Calculated properties

At the HSE06 level, a Sc(Si)-Vac(C) pair in 4H-SiC (4H polytype, charge 0, spin 1/2, on the hexagonal site of C and the quasi-cubic site of Si, about Cs symmetry, nucleus: Si with 4 C at 1.88 to 1.89 Å, 6.28 Å from the atom with the most spin, mean of 2 alike) (remark: the isotropic part lacks core polarization) shows an isotropic ²⁹Si hyperfine coupling a of -14.4 MHz and an axial ²⁹Si hyperfine coupling b (A∥ = a + 2b) of -1.17 MHz.
At the HSE06 level, an Ir(i) center in alpha-quartz SiO2 (P3_221) (charge 0, spin 1/2, about C1 symmetry, nucleus: Si with 4 O at 1.64 to 2.03 Å and 1 Ir at 2.25 Å, 2.25 Å from the atom with the most spin) (remark: the isotropic part lacks core polarization) shows an isotropic ²⁹Si hyperfine coupling a of 34.3 MHz and an axial ²⁹Si hyperfine coupling b (A∥ = a + 2b) of 0.82 MHz.
At the DD-PBE0 on HSE06 geometries level, a Si(N)-Si(N) pair in beta-Si3N4 (charge -1, spin 1/2, on the N site with 3 Si at a mean 1.73 Å and the N site with 3 Si at a mean 1.73 Å, about C1 symmetry, nucleus: Si with 4 Si at 2.17 to 2.25 Å, part of the defect, 2.17 Å from the atom with the most spin) (remark: this charge is never the stable one; the isotropic part lacks core polarization) shows an isotropic ²⁹Si hyperfine coupling a of -9.13 MHz and an axial ²⁹Si hyperfine coupling b (A∥ = a + 2b) of -2.04 MHz.
At the HSE06 level, Ni on Hf's site in HfSiO4 (I41/amd) (charge -2, spin 1, about C2v symmetry, nucleus: Si with 4 O at 1.61 to 1.63 Å, 2.71 Å from the atom with the most spin) (remark: the isotropic part lacks core polarization) shows an isotropic ²⁹Si hyperfine coupling a of 1.79 MHz and an axial ²⁹Si hyperfine coupling b (A∥ = a + 2b) of -0.67 MHz.
According to r²SCAN on HSE06 geometries, an As(Si)-Se(Si) pair in diamond cubic Si (Fd-3m) (charge 0, spin 1/2, about C3v symmetry, nucleus: Si with 4 Si at 2.34 to 2.36 Å, 5.8 Å from the atom with the most spin, mean of 3 alike) (remark: probably depends on the cell's size; the isotropic part lacks core polarization) has an isotropic ²⁹Si hyperfine coupling a of -17.6 MHz and an axial ²⁹Si hyperfine coupling b (A∥ = a + 2b) of -0.45 MHz.
According to r²SCAN on HSE06 geometries, Al on Si's site next to B on Si's site in Si2N2O (Cmc21) (charge +1, spin 3/2, about C1 symmetry, nucleus: Si with 1 O at 1.60 Å and 3 N at 1.70 to 1.77 Å, 3.45 Å from the atom with the most spin) (remark: the isotropic part lacks core polarization) has an isotropic ²⁹Si hyperfine coupling a of 8.15 MHz and an axial ²⁹Si hyperfine coupling b (A∥ = a + 2b) of 0.19 MHz.
According to DD-PBE0 on HSE06 geometries, a Si(Hf)-Cu(i) pair in monoclinic HfO2 (P2_1/c) (charge 0, spin 1/2, about C1 symmetry, nucleus: Si with 3 O at 1.64 to 1.67 Å, 1 Cu at 2.16 Å and 1 Hf at 2.85 Å, part of the defect, 2.16 Å from the atom with the most spin) (remark: the isotropic part lacks core polarization) has an isotropic ²⁹Si hyperfine coupling a of -798 MHz and an axial ²⁹Si hyperfine coupling b (A∥ = a + 2b) of -33.9 MHz.